First-principles data

crystal; space group; functional; result
V3FeRu2; P4/mmm; r2SCAN; "V 3d PDOS at E_F (states/eV/V atom) 1.39; Fe 3d PDOS at E_F (states/eV/Fe atom) 0.58; Ru 4d PDOS at E_F (states/eV/Ru atom) 0.47"
V2CoPt6; Fmmm; r2SCAN; "V-projected spin moment magnitude from a calculation with spin-orbit coupling 1.16 Bohr magnetons; Co-projected spin moment magnitude from a calculation with spin-orbit coupling 1.96 Bohr magnetons"